First-principles data

Formula  Case  Functional  Remark  Relaxation energy (charge -2, from the geometry of charge -1) [eV]  Huang Rhys factor (charge -2, from the geometry of charge -1)
baddeleyite-type hafnium oxide  Hf-site Ca complexed with an interstitial F atom (Ca<sub>Hf</sub>–F<sub>i</sub>), net spin 0 μB at charge -1 and 1 μB at charge -2  DFT (r2SCAN)  the same atoms are lower as another defect; a lower electronic state was found; it has rearranged away from the named sites; one charge is never the lowest (negative U); from an extrapolated curve; such values missed their lab check  3.85  110